crystal, symmetry, case, functional, remark, result
am-SiO2 with a surface OH concentration of 4.1 per nm², -, "C atom (in a molecule with no bond to the surface; bonded to 3 H and C; one of 2 alike) of intact adsorbed HNEt2, at a coverage of 0.69/nm²", r²SCAN+rVV10, "one small patch, and a learned potential made the glass; the surface is metastable, as it has a lower form; at best metastable, as a reacted form is lower", C–H bond length 1.09 Å; d_C-C 1.52 Å; vertical distance above the highest heavy atom of the adsorbate-free surface -0.8 Å
antipolar orthorhombic (Pbca) ZrO2 with Zn on 6.25% of the cation sites and W on 6.25% of the cation sites, -, "stress-free, one quasi-random Zr28Zn2W2O64 cell", r²SCAN+rVV10, -, effective coordination number (ECN) of Zn 5.9; average length of bonds to Zn 2.156 Å; effective coordination number (ECN) of Zr 6.7; average length of bonds to Zr 2.143 Å; effective coordination number (ECN) of W 6.6; average length of bonds to W 1.979 Å
amorphous In-Zn-O with In:Zn = 1:2, -, "Zn atom (bonded to 4 O; 2.96 Å from the defect) at an O vacancy (charge 0; the missing O was bonded to 1 In and 3 Zn; nearest metals Zn at 1.7 Å, In at 2.4 Å, Zn at 2.4 Å, Zn at 2.7 Å and Zn at 3.0 Å)", HSE06 on r²SCAN geometries, such values missed their lab check; a learned potential made the glass, nuclear quadrupole coupling constant C_Q of ⁶⁷Zn 22.8 MHz
N vacancy near the interface of SiO2 on Si3N4 (model 2), -, "4.9 Å from interface 2 in a-Si3N4, coordinated by 3 Si", HSE06, one site in one model, net magnetic moment (spin only) in charge state -3 0.00 Bohr magnetons; shortest Si-Si distance across the vacancy in charge state -3 2.29 Å
monoclinic HfO2, P21/c, "Al on Hf's site next to Nb on Hf's site, charge -1, spin 1/2, about C1 symmetry, nucleus: O with 2 Hf at 2.04 to 2.11 Å and 1 Nb at 2.06 Å, 2.06 Å from the atom with the most spin", r²SCAN on HSE06 geometries, in a test radical the isotropic part was over 25% off the all-electron value, isotropic ¹⁷O HFCC -1.89 MHz; ¹⁷O anisotropic hfi parameter (A∥ − a)/2 -2.83 MHz
4H-SiC substrate with its polar faces covered by nitrided SiO2, -, Si atom (bonded to 1 F at 1.60 Å and 3 C at 1.88 Å; bonded to the added F; 0.8 Å into the 4H-SiC from the interface at the Si face (0001) of 4H-SiC) at a Si dangling bond (backed by three C) with added F (charge 0; at the interface at the Si face (0001) of 4H-SiC) in a stack, PBEsol ΔSCF on HSE06 geometries, atoms' shifts narrowly missed their lab check; one small model of the interface; the frozen core made Si's shifts 12% too large in test molecules, "Si 2p CLS vs. the mean BE inside defect-free 4H-SiC 0.78 eV; silicon 2p chemical shift excluding final-state screening, referred to the average photoemission line inside the defect-free SiC (4H polytype) 0.41 eV; screening contribution to the Si 2p binding-energy shift, referenced to the average peak position inside the 4H-SiC without the defect 0.37 eV"
molybdenum, "Im-3m, no. 229", "ordered alloy with Si substituting for 1 of 16 Mo atoms, Mo15Si cell in Pm-3m, no net charge, uniaxial-stress tension in [100], other stress components zero", r2SCAN, -, lateral strain ε_lat parallel to [010] at 1% axial extension -0.3 %; lateral strain ε_lat parallel to [010] at 2.5% axial extension -0.7 %; lateral strain ε_lat parallel to [010] at 5% axial extension -1.3 %; lateral strain ε_lat parallel to [010] at 7.5% axial extension -2.0 %; lateral strain ε_lat parallel to [010] at 10% axial extension -2.8 %; lateral strain ε_lat parallel to [010] at 12.5% axial extension -3.6 %
zero-bias MIM junction of FE Hf0.5Zr0.5O2(001) (Pca2_1) with W(110) on both sides, -, "8 cation planes thick, ordered alloy, bcc W strained to fit the film, abrupt single-domain model, polarization counted from cubic fluorite, with Ru in place of the metal of the electrode's first plane at its top interface, polarized toward the top interface, at the interface that the polarization points away from", r²SCAN+rVV10, not checked against measurements; an electrode reconstructed, "N_contacts/A for Hf(film)–W(electrode) 13.9 per nm²; minimum d(Hf–W) across the interface (film Hf, electrode W) 2.95 Å; average Hf–W contact length (Hf in the film, W in the electrode) 3.49 Å"
freestanding TiO2 thin film with (110) surfaces and 4 cation layers derived from the orthorhombic α-PbO2-type structure (Pbcn), -, "planes indexed using lattice constants 4.5, 5.5, 4.9 Å, after adsorption of 2 H2O on each face of the 35 Å² cell", r²SCAN+rVV10, not checked against measurements; these methods wrongly put other TiO2 phases below rutile, total energy minus the energies of bulk rutile (P42/mnm) and isolated H2O at 0 K -43.9 meV per cation; bulk transformation energy from rutile (P42/mnm) to the polymorph from which the slab was cut -26.6 meV per cation
tantalum arsenide, "I4_1md, no. 109", "freestanding 0.59 nm (001) film, 4 atomic layers thick, inequivalent surfaces, Ta-terminated top covered by an ordered hydrogen overlayer at 8.4 atoms nm⁻²", r2SCAN, "magnetic here, unlike the bulk, perhaps spuriously", "relaxed d_1,2 (top layer = 1) 0.950 Å; relaxed d_2,3 (top layer = 1) 1.958 Å; relaxed d_3,4 (top layer = 1) 1.058 Å"
wurtzite aluminum nitride, "P6_3mc, no. 186", "point defect Co_Al, M_tot = 3 μ_B at q = -1, M_tot = 2 μ_B at q = -2", HISS, "such barriers missed their lab check, and real ones can be far lower", "classical e⁻ capture barrier (CCD curve crossing, q_initial = -1) 0.01 eV; activation barrier for capture of an electron at charge -1, Marcus model 0.01 eV"
bare bixbyite In2O3(111), -, "recoil ejection of O from the surface, recoil of the topmost O atom (3 O-In bonds to the surface) at 25° to the outward normal, random open azimuth, 1.78 nm² supercell at 0 K", r²SCAN+rVV10 on r²SCAN geometries, not checked against measurements; not converged with the k-mesh, "E_removal (neutral O to infinite separation, unrelaxed) 6.03 eV"
Li-Ti co-doped wurtzite GaN with 2.08% Li and 4.17% Ti on the cation sites, -, "no applied stress, one quasirandom Ga45Ti2LiN48 supercell, single-domain homogeneous reversal by way of the h-BN-type structure", HSE06 on r²SCAN+rVV10 geometries, -, calculated band-gap energy (at the transition state) 2.8 eV
a-InGaZnO (In:Ga:Zn = 2:1:3), -, "O atom (bonded to 1 In, 1 Ga and 2 Zn; to 1 In, 1 Ga and 1 Zn without the defect; 2.58 Å from the defect) at interstitial H (charge -1; as a hydroxyl; nearest metals Zn at 2.4 Å, Ga at 2.5 Å, Ga at 2.5 Å, Ga at 2.6 Å and Zn at 3.3 Å)", r2SCAN, "not checked against measurements; a learned potential made the glass; metals trap two of the electrons, and in HSE06 such forms are almost never as stable as charge +1; includes a lasting rearrangement of the glass; without the cell's charged background, about 0.2 eV higher per unit of positive charge; with the core hole its sign may differ", "initial-state ΔBE(O 1s) vs. the O mean in the defect-free film -0.41 eV; O 1s binding energy shift in the initial-state approximation, relative to the same atom without the defect -0.33 eV"
rutile SnO2, P42/mnm, "Ga on Sn's site next to a vacancy of O, charge +2, spin 1/2, about Cs symmetry, nucleus: Sn with 6 O at 2.02 to 2.20 Å, 2.2 Å from the atom with the most spin", HSE06, the isotropic part lacks core polarization, smallest-magnitude principal value of the ¹¹⁹Sn hyperfine tensor 109 MHz; intermediate-magnitude principal value of the ¹¹⁹Sn hyperfine tensor 114 MHz; largest-magnitude principal value of the ¹¹⁹Sn hyperfine tensor 130 MHz
YAG (YAG), "Ia-3d, no. 230", point defect Cu_Y, r2SCAN, this charge state isn't settled, "shortest Cu–O bond length, q = -1 1.94 Å; Δr(Cu) from the lattice site, q = -1 0.78 Å; shortest Cu–O bond length, q = -2 2.08 Å; Δr(Cu) from the lattice site, q = -2 0.54 Å"
interstitial H in amorphous In-Ga-Zn oxide (In:Ga:Zn = 2:3:1), -, mean over 8 sites with 1 In + 1 Ga around the site, HSE06, a learned potential made the glass; not checked against measurements; in r2SCAN it would probably ionise first at some sites, "lowest single-jump barrier, M–H → M′–H, charge -1 0.91 eV"
polar o-ZrO2 with 6.25% of the cations replaced by La and 1.56% of the O sites left vacant as compensation, -, "ε = -2% (biaxial), (001) film, Zr30La2O63 SQS supercell, uniform P reversal, oxygen moving across the cation planes via a Pbcm structure", r2SCAN, the same calculation in r2SCAN+rVV10 missed its lab check; real films switch at far lower fields, "intrinsic coercive field from the maximum slope of the switching path, forward 15.5 MV/cm; intrinsic coercive field from max. dE/dP along the path, backward switching 13.7 MV/cm"
"Si0.5Ge0.5(100) with each dimer bearing OH at its Si end and H at its Ge end, on alternating sides from dimer to dimer along the row", -, "band of the Ge-H stretch of GeH bonded to three Si (one mode per cell) at the reacting site after the step O-H* + HfCl4 → O-HfCl3* + HCl, cell area 1.2 nm²", PBEsol, one random arrangement of the alloy; the product may have lower forms, average bond length for the stretching mode 1.543 Å
amorphous In-Ga-O with In:Ga = 1:2, -, "O atom (bonded to 2 In and 1 Ga at 1.82 to 2.20 Å), defect-free, melt-quenched sample 7", LAK on r²SCAN geometries, such values missed their lab check; a learned potential made the glass, ¹⁷O quadrupolar coupling constant C_Q 5.21 MHz
a bilayer of HfSSe (S-Hf-Se from the bottom) in AbC BaC stacking, -, "sites lettered from the bottom, anions in capitals", HSE06 on r²SCAN+rVV10 geometries, not checked against measurements, energy of the valence band top at the Gamma point measured from the vacuum level above -6.369 eV; VBM weight on layer 1 from the bottom 16 %; VBM weight on layer 2 from the bottom 84 %; conduction band minimum at M relative to the top vacuum level -4.907 eV; fraction of the CBM probability density in layer 1 from the bottom 98 %; fraction of the CBM probability density in layer 2 from the bottom 2 %
gas-phase ligand exchange MoCp2Cl2 + BH3 → MoHCp2Cl + BH2Cl, -, -, transition-state theory with Eckart tunneling on ωB97M-V//ωB97X-D3(BJ), not checked against measurements, log10(k∞/cm³ molecule⁻¹ s⁻¹) at 100 °C -20.6; log10(k∞/cm³ molecule⁻¹ s⁻¹) at 200 °C -19.2; log10(k∞/cm³ molecule⁻¹ s⁻¹) at 300 °C -18.2; log10(k∞/cm³ molecule⁻¹ s⁻¹) at 400 °C -17.5
single Ca atom on freestanding monolayer 1H-WSe2 with one W and three adjacent Se atoms removed from the upper face, -, -, rev-vdW-DF2 on r²SCAN+rVV10 geometries, not checked against measurements; leaving the opening costs more, "Eb(top→bottom) through the sheet, referenced to the landing site 0.89 eV; permeation barrier through the sheet from the lower side, relative to the adsorption site where the atom lands 0.49 eV; ΔE‡ for passage through the sheet from the most stable site 0.99 eV"
gaseous BH2(NHMe), -, name: (methylamino)borane, binary-encounter-Bethe (BEB) theory on G0W0 levels//ωB97X-D3(BJ), not checked against measurements, peak position of the electron-impact ionization cross section 74 eV
methylated silica glass (SiCOH) with equal numbers of methyl groups and Si atoms (simulation cell Si22C22O33H66), -, "one NO molecule, site of lowest insertion energy in one supercell, nearest atom of the unperturbed glass 2.36 Å from its center, tightest contact O–H 2.67 Å, thermal motion neglected", r²SCAN+rVV10, the glass is a bond-switching model; the search can miss sites where the gas takes an electron or reacts, q_Bader(molecule) -0.02 e; molecular spin population as a fraction of that of the isolated molecule 0.99; molecular bond length d 1.167 Å; Δr_max of the host atoms 0.33 Å; strain energy stored in the glass 0.02 eV
zinc-blende GaAs, F-43m, "interstitial Ta, in its lowest form at each charge", r2SCAN, -, (+1/+2) charge transition level above the VBM 0.65 eV; ∂(ε(+2/+1) − E_VBM)/∂P -17 meV/GPa; rate of change with pressure of EC − ET for the (+2/+1) level 128 meV/GPa
4H-silicon carbide, "P6_3mc, no. 186", "complex formed by Si-site vanadium and Si-site P, 4H polytype, charge +1, spin 1/2, on the quasi-cubic site of Si and the quasi-cubic site of Si, about C1 symmetry, nucleus: C with 3 Si at 1.87 to 1.88 Å and 1 V at 1.98 Å, 1.98 Å from the atom with the most spin", DD-PBE0 on HSE06 geometries, -, isotropic ¹³C hyperfine coupling constant -17.7 MHz; b(¹³C) (where A∥ = a + 2b) 0.88 MHz; net unpaired spin inside the atomic Voronoi polyhedron -0.008 electrons
the reaction SiHI2* → SiHI* + I* on Si/Ti-terminated Ti5Si3(0001), -, -, harmonic transition-state theory on rev-vdW-DF2, this method missed its lab check on barriers; the program warned about an electronic state; further bonds break past the saddle, "log10 of the forward rate coefficient in s⁻¹ at 200 °C 4.5; log10 of the forward rate coefficient in s⁻¹ at 300 °C 6.0; log10 of the forward rate coefficient in s⁻¹ at 400 °C 7.0; lg(k_rev/s⁻¹) at 300 °C, site-normalised, unit coverages -5.4"
the reaction TaH3(NH3)Cp2* → TaH3Cp2* + NH3* on N-terminated ε-TaN(10-11), -, -, optB88-vdW//rev-vdW-DF2, "this method puts whole depositions too far uphill; an adsorbate's ring lies on the surface, and has nearly left its metal", reaction energy for separately adsorbed reactants and products -1.57 eV
a-InGaZnO (In:Ga:Zn = 3:1:1), -, "O atom (bonded to 2 In and 2 Ga; 3.82 Å from the defect) at interstitial H (charge -1; as a hydroxyl; nearest metals Ga at 2.6 Å, Ga at 2.7 Å, In at 2.7 Å, In at 2.8 Å and In at 3.2 Å)", r2SCAN, "such values missed their lab check; a learned potential made the glass; metals trap two of the electrons, and in HSE06 such forms are almost never as stable as charge +1", ¹⁷O quadrupolar coupling constant C_Q 4.74 MHz; η (EFG) 0.44
amorphous form of Ga2O3, -, "Ga atom (bonded to 5 O; 2.46 Å from the defect) at interstitial H (charge +1; as a hydroxyl; nearest metals Ga at 2.5 Å, Ga at 2.5 Å, Ga at 2.7 Å, Ga at 2.9 Å and Ga at 3.1 Å)", LAK on r²SCAN geometries, such values missed their lab check; a learned potential made the glass, ⁷¹Ga C_Q 7.1 MHz
"NH3-assisted aqueous reaction Si(NH2)2(OH)-OSiH3 + H2O (Si–O cleavage, Si oxynitride cluster model)", -, "3 additional explicit H₂O, etchant at 1 mol L⁻¹, associative reaction path", r²SCAN-D4/SMD//B3LYP-D4, "this method missed its lab check; the change with temperature is unreliable; probably overstates the barrier, as another protonated group would leave first", log10 of the reaction rate per bond in 1/s from the Eyring equation at 80 °C with 1 M etchant 1.9